monoclinic Pt3NiGeSi3 (Pm), -2% uniaxial strain along [100] by MACE-MPA-0 (machine-learned potential) -> strain energy Es 3.115 meV per atom, σ_uniaxial (tensile > 0) -3.488 GPa
rhombohedral intermetallic Co3Pd2Ni2 (R3m), -1.6% biaxial strain in the (0001) plane by EAM (force field) -> strain energy Es 6.246 meV per atom, mean in-plane stress (negative in compression) -5.277 GPa